Pt2Ge (space group I4/mmm); r²SCAN; shortest Pt–Ge bond length 2.54 Å
tetragonal PdAuAl2 (space group P4/mmm, #123); r²SCAN; shortest Pd–Al bond length 2.65 Å; shortest Au–Al bond length 2.74 Å
orthorhombic WB2 (tungsten diboride) (space group Pmmn, #59); r²SCAN; smallest boron–boron separation d_min 1.79 Å; shortest W–B bond length 2.27 Å
cubic Sr2AgGe (space group Fm-3m, #225); r²SCAN; shortest Sr–Ag bond length 3.33 Å; shortest Sr–Ge bond length 3.33 Å
monoclinic KRh2Se4 (space group P2/m, #10); r2SCAN+rVV10; shortest Rh–Se bond length 2.47 Å; shortest K–Se bond length 3.26 Å
monoclinic La5AsS5 (space group C2/m, #12); r2SCAN+rVV10; shortest La–S bond length 2.87 Å; shortest La–As bond length 2.95 Å
cubic WN2 (tungsten dinitride) (space group Fd-3m, #227); r²SCAN; shortest W–N bond length 1.84 Å
monoclinic Ba2CdPuO6 (space group P2_1/c, #14); r2SCAN+U; shortest Pu–O bond length 2.06 Å; shortest Cd–O bond length 2.28 Å; shortest Ba–O bond length 2.70 Å
orthorhombic YPt2In5 (space group Immm, #71); r²SCAN; shortest Pt–In bond length 2.71 Å; shortest Y–Pt bond length 3.09 Å
triclinic Hf2ON2 (space group P1, #1); r²SCAN; shortest Hf–N bond length 2.05 Å; shortest Hf–O bond length 2.11 Å
monoclinic NaBa2CeS4 (space group P2/m, #10); r2SCAN+rVV10; shortest Ce–S bond length 2.86 Å; shortest Na–S bond length 2.96 Å; shortest Ba–S bond length 3.10 Å
tetragonal Pd4Au3Pb (space group I4/mmm, #139); r²SCAN; shortest Pd–Au bond length 2.80 Å; shortest Pd–Pb bond length 2.84 Å
monoclinic Na3AgNp2Te6 (space group C2/m, #12); r2SCAN+rVV10; shortest Np–Te bond length 3.05 Å; shortest Ag–Te bond length 3.10 Å; shortest Na–Te bond length 3.18 Å
CaPtAl5 (space group P4/mmm); r²SCAN; shortest Pt–Al bond length 2.56 Å; smallest aluminum–aluminum separation d_min 2.75 Å; shortest Ca–Al bond length 2.98 Å
cubic LiCu2Ge (space group Fm-3m, #225); r²SCAN; shortest Cu–Ge bond length 2.53 Å; shortest Li–Cu bond length 2.53 Å
triclinic KCo(SO4)2 (space group P-1, #2); r2SCAN+U; shortest S–O bond length 1.45 Å; shortest Co–O bond length 1.93 Å; shortest K–O bond length 2.88 Å
triclinic BaMnSn2Br8 (space group P-1, #2); r2SCAN+U+rVV10; shortest Mn–Br bond length 2.65 Å; shortest Sn–Br bond length 2.69 Å; shortest Ba–Br bond length 3.24 Å
BaNiSe2 (space group P4/nmm); r²SCAN; shortest Ni–Se bond length 2.41 Å; shortest Ba–Se bond length 3.27 Å
monoclinic Na3InBr4 (space group P2/c, #13); r2SCAN+rVV10; shortest Na–Br bond length 2.87 Å; shortest In–Br bond length 3.16 Å
cubic Sc3Al (space group Pm-3m, #221); r²SCAN; shortest Sc–Al bond length 3.14 Å; smallest scandium–scandium separation d_min 3.14 Å
Y2TiInN (space group P4/mmm); r²SCAN; shortest Ti–N bond length 2.07 Å; shortest Y–N bond length 2.46 Å; shortest Y–In bond length 3.22 Å
rhombohedral Rb3KCdCl6 (space group R-3c, #167); r2SCAN+rVV10; shortest Cd–Cl bond length 2.65 Å; shortest K–Cl bond length 3.07 Å; shortest Rb–Cl bond length 3.30 Å
tetragonal Mn3NiPd12 (space group P4/mmm, #123); r²SCAN; shortest Ni–Pd bond length 2.70 Å; smallest palladium–palladium separation d_min 2.70 Å; shortest Mn–Pd bond length 2.74 Å
orthorhombic Ta3V (space group Cmcm, #63); r²SCAN; shortest Ta–V bond length 2.79 Å; smallest tantalum–tantalum separation d_min 2.80 Å
tetragonal Cu2HgS (space group I-42d, #122); r²SCAN; shortest Cu–S bond length 2.15 Å; shortest Cu–Hg bond length 2.79 Å
monoclinic PtH2Cl6 (space group C2/c, #15); r2SCAN+rVV10; shortest H–Cl bond length 1.30 Å; shortest Pt–Cl bond length 2.28 Å
Sc2(TeO3)3 (space group Pnma); r²SCAN; shortest Te–O bond length 1.90 Å; shortest Sc–O bond length 2.09 Å
triclinic YPSe4 (space group P-1, #2); r2SCAN+rVV10; shortest P–Se bond length 2.16 Å; shortest Y–Se bond length 2.84 Å
Cu2Si (space group Cmcm); r²SCAN; smallest copper–copper separation d_min 2.49 Å; shortest Cu–Si bond length 2.49 Å
tetragonal NiPt6Sn (space group P4/mmm, #123); r²SCAN; shortest Ni–Pt bond length 2.73 Å; smallest platinum–platinum separation d_min 2.73 Å; shortest Pt–Sn bond length 2.80 Å
monoclinic Na3Np2VSe6 (space group C2/m, #12); r²SCAN; shortest V–Se bond length 2.71 Å; shortest Np–Se bond length 2.88 Å; shortest Na–Se bond length 2.97 Å
tetragonal NiIrAu (space group P4/nmm, #129); r²SCAN; shortest Ni–Ir bond length 2.57 Å; shortest Ni–Au bond length 2.71 Å